Simulation summary

* BaNiO3-type barium zirconium selenide, r²SCAN geometry: r²SCAN + SOC + Boltzmann transport with a constant mean free path (remark: the same calculation in r2SCAN missed its lab check; without dispersion, so weakly bound layers or chains may lie too far apart; its Fermi surface is small, so slight doping could change this greatly; it has a gap, or nearly one, in some functional, so may be no metal; the mean Hall coefficient's sign depends on the scattering that is assumed; may not be converged) ordinary low-field Hall coefficient R_H for B ∥ a at 295 K (negative for electrons) -910 ×10⁻¹⁰ m³/C, ordinary Hall coefficient R_0 in the low-field limit (T = 295 K, H ∥ c, negative for electrons) 1040 ×10⁻¹⁰ m³/C, orientation-averaged normal Hall coefficient at 295 K (low field, negative for n-type conduction) -262 ×10⁻¹⁰ m³/C
* O vacancy near the amorphous Al2O3/β-Ga2O3(-201) interface, 3-coordinated site (all Al) in amorphous Al2O3, 5.4 Å away from interface 2: HSE (remark: one site in one model; a metastable level; not converged with the cell's size; this method missed its lab check; includes rebonding) vertical level above valence band of β-Ga2O3 (charge 0 to +1) 1.64 eV, lattice relaxation energy following the vertical 0 → +1 transition 2.17 eV, ΔQ (+1/0) 9.8 amu^½ Å